1. ordered VS₀.₅Se₁.₅, 2D sheet: r2SCAN (remark: doubtful) electron affinity χ 5.24 eV
2. GaTe, 2D sheet: PBE electron affinity χ 3.79 eV
3. ordered SnSe₀.₅S₀.₅, 2D sheet, lattice parameters set to Ge₂SeS values: HSEsol electron affinity χ 2.96 eV
4. MgFeClBr₃, 2D sheet: r2SCAN electron affinity χ 5.12 eV
5. InTeI, sheet, +3% uniaxial strain along a shortest lattice vector: r²SCAN+D3(BJ) electron affinity χ 4.36 eV
6. WTe₂, 2D sheet: PBEsol electron affinity χ 3.54 eV
7. SnZnTe₂, 2D sheet, biaxially strained in plane by +3%: LAK (remark: doubtful) electron affinity χ 4.71 eV
8. SnGeBi₄Te₈, 2D sheet, uniaxial strain of +3% in the sheet plane, transverse to the shortest primitive vector: LDA electron affinity χ 4.84 eV
9. ordered W₀.₅Mo₀.₅S₂, 2D sheet: PW91 electron affinity χ 4.26 eV
10. HfZrS4, sheet, +1% uniaxial strain in its plane, at right angles to a shortest lattice vector: PBE0@PBE electron affinity χ 4.48 eV
11. WAsBr, sheet, +0.5% biaxial strain in its plane: r2SCAN (remark: doubtful) electron affinity χ 5.12 eV
12. BN, sheet, +3% biaxial strain in its plane: PBEsol electron affinity χ 1.58 eV